Hf2SeTe3 (P3m1, no. 156), point defect Bi_{Te} (site 3 of 3), 1 in 12
functional: DFT-PBE
DOS within ~0.4 eV of EF: 0.468 states/eV per atom

Ti2ZrN3 (I4/mmm, no. 139)
functional: r²SCAN+D3(BJ)
DOS within ~0.4 eV of EF: 0.390 states/eV per atom